{"compound": "non-crystalline Ga₂O₃", "system": "Ga atom (neighbours O at 1.83, 1.85, 1.92 and 1.97 Å; nearest metal Ga at 2.85 Å; 4.82 Å from the defect) at an O vacancy holding one H (charge 0; as H on metal; the missing O was bonded to 3 Ga; nearest metals Ga at 1.9 Å, Ga at 2.0 Å, Ga at 2.4 Å, Ga at 3.4 Å and Ga at 3.6 Å)", "method": "r2SCAN", "remark": "not checked against measurements; a learned potential made the glass; it may ionize in a larger cell; this method's Ga and In couplings were 30 to 70% too small in two measured radicals; the isotropic part lacks core polarization; this form is never the stable one in HSE06", "⁶⁹Ga Fermi-contact hyperfine constant [MHz]": 431, "⁶⁹Ga hyperfine tensor eigenvalue closest to zero [MHz]": 426, "principal ⁶⁹Ga hyperfine coupling constant of intermediate magnitude [MHz]": 427, "gallium-69 principal hyperfine parameter A of largest magnitude [MHz]": 439}
{"compound": "amorphous Ga-Zn mixed oxide with a molar Ga-to-Zn ratio of 5:1", "system": "Ga atom (neighbours O at 1.81, 1.84 and 1.86 Å; nearest metal Ga at 2.84 Å; 1.74 Å from the defect) with the most spin in its sphere at an O vacancy holding one H (charge 0; as H on metal; the missing O was bonded to 3 Ga; nearest metals Ga at 1.6 Å, Ga at 1.7 Å, Ga at 1.9 Å, Zn at 3.2 Å and Ga at 3.3 Å)", "method": "r2SCAN", "remark": "not checked against measurements; a learned potential made the glass; this method's Ga and In couplings were 30 to 70% too small in two measured radicals; the isotropic part lacks core polarization; this form is never the stable one in HSE06", "⁶⁹Ga Fermi-contact hyperfine constant [MHz]": 1633, "⁶⁹Ga hyperfine tensor eigenvalue closest to zero [MHz]": 1571, "principal ⁶⁹Ga hyperfine coupling constant of intermediate magnitude [MHz]": 1572, "gallium-69 principal hyperfine parameter A of largest magnitude [MHz]": 1755}
{"compound": "a-InGaZnO₄ at a low density of 5.53 g/cm³", "system": "Ga atom (neighbours O at 1.84, 1.85, 1.85 and 1.86 Å; nearest metal Zn at 3.11 Å; 4.58 Å from the defect) at an O vacancy (charge +1; the missing O was bonded to 2 In, 1 Ga and 1 Zn; nearest metals Ga at 1.7 Å, Zn at 2.0 Å, In at 2.5 Å, In at 2.9 Å and Ga at 3.2 Å)", "method": "LAK on r2SCAN geometries", "remark": "not checked against measurements; a learned potential made the glass; the isotropic part lacks core polarization; this form is never the stable one in HSE06", "⁶⁹Ga Fermi-contact hyperfine constant [MHz]": 100, "⁶⁹Ga hyperfine tensor eigenvalue closest to zero [MHz]": 95.0, "principal ⁶⁹Ga hyperfine coupling constant of intermediate magnitude [MHz]": 95.0, "gallium-69 principal hyperfine parameter A of largest magnitude [MHz]": 110}